Computed values

indium phosphide, diffusion of interstitial Ga, path: the lowest for long-range travel, charge +3 by DFT-PBEsol (remark: the same calculation in r2SCAN missed its lab check) => ΔP_min, lowest principal value of the transition-state elastic dipole tensor less the orientational average of the ground-state one (P > 0 for expansion) 1.1 eV, middle eigenvalue of ΔP = P_saddle − ⟨P_ground state⟩, with ⟨ ⟩ the average over orientations (positive for lattice expansion) 4.7 eV, largest principal value of the saddle-point elastic dipole tensor relative to the orientationally averaged ground-state dipole tensor (positive for lattice expansion) 5.8 eV
zinc-blende ZnS, diffusion of interstitial La, path: the lowest for long-range travel, charge +3 by DFT-r2SCAN (remark: not checked against measurements) => ΔP_min, lowest principal value of the transition-state elastic dipole tensor less the orientational average of the ground-state one (P > 0 for expansion) -3.1 eV, middle eigenvalue of ΔP = P_saddle − ⟨P_ground state⟩, with ⟨ ⟩ the average over orientations (positive for lattice expansion) -0.4 eV, largest principal value of the saddle-point elastic dipole tensor relative to the orientationally averaged ground-state dipole tensor (positive for lattice expansion) 8.1 eV